formula & symmetry & system & theory & average outward movement of the atoms coordinating the defect site [Å] & maximum host-atom displacement [Å] \\
\hline
As3 Ga4 Sb1 & P3m1 & neutral vacancy on the gallium sublattice (V$_\text{Ga}$) (site 4 of 4), 32-atom host supercell & PBEsol & -0.373 & 0.412 \\